1. aqueous-phase scission of the zirconium–oxygen bond in Zr(OH)3-OZr(OH)3 (a molecular model for ZrO2) by the HF2⁻ ion, 1 further explicit water, etchant at 1 mol/L, a path on which the metal first binds the new group: ωB97M-V/SMD//B3LYP-D4 (remark: this method missed its lab check; includes the metal's uptake of water; the metal may hold too few waters; with so few waters the separated reactants lie too high, so the etchant seems too reactive; forms with a further bridge, which can be much lower, were left out) electronic reaction energy from the separated reactants to the third intermediate, bond whole, new non-water group on the metal -195.4 kJ/mol, E_el(TS4, Zr–O cleavage) − E_el(separated reactants) -148.5 kJ/mol, electronic energy of the product complex relative to the isolated reactants -150.5 kJ/mol
2. attack of OH⁻ on SiF3-OZr(OH)3 (a cluster representing zirconium silicate) that breaks the Si–O bond in water, 3 further explicit waters, etchant at 1 mol/L, associative path: ωB97M-V/SMD//B3LYP-D4 (remark: this method missed its lab check; includes the metal's uptake of water; the metal may hold too few waters; forms with a further bridge, which can be much lower, were left out) third-intermediate (adduct) electronic energy relative to the reactants at infinite separation -179.5 kJ/mol, E_el(TS4, Si–O cleavage) − E_el(separated reactants) -146.7 kJ/mol, electronic energy of the product complex relative to the isolated reactants -177.9 kJ/mol
3. the aqueous cleavage of the Si-N bond of SiF3-NHSiH3 (a cluster model of silicon nitride) by H3PO4, 1 further explicit water, etchant at 1 mol/L, associative path: ωB97M-V/SMD//B3LYP-D4 (remark: this method missed its lab check) third-intermediate (adduct) electronic energy relative to the reactants at infinite separation -107.2 kJ/mol, electronic energy of the fourth transition state relative to the separated reactants (Si-N breaks and 2 H transfers) -39.8 kJ/mol, electronic energy of the product complex relative to the isolated reactants -122.0 kJ/mol